Q: What does rev-vdW-DF2 give for the reaction Al(Me-amd)I* → AlI* + Me-amd* on Al/Cu-terminated η2-CuAl(001) (axes b < c < a) (Me-amd: N,N'-dimethylacetamidinate) (remark: the saddle has no imaginary mode on a rigid slab)?
A: The length of the breaking Al-N bond in the transition state is 3.18 Å, the net charge on the adsorbate at the saddle point (Bader partitioning) is -0.75 e and the zero-point energy contribution to the forward activation barrier is 0.01 eV.